Simulation summary

hydrogen-terminated silicon (111) surface (one H per topmost atom) after replacing 5.2 hydrogen atoms per square nanometer with chlorine, recoil ejection of SiCl from the surface, kick along the outward normal to the group SiCl as a whole, which has 3 Si-Si bonds to the surface and whose Si lies 2.07 Å below the highest atom, 1.15 nm² cell at 0 K, one trajectory after a recoil of 8.998 eV
functional: r2SCAN molecular dynamics
z(9.94 fs) − z(0) for SiCl: 0.51 Å
z(20.82 fs) − z(0) for SiCl: 1.02 Å
z(35.24 fs) − z(0) for SiCl: 1.56 Å
z(50.64 fs) − z(0) for SiCl: 2.01 Å
z(72.64 fs) − z(0) for SiCl: 2.52 Å
z(99.04 fs) − z(0) for SiCl: 3.01 Å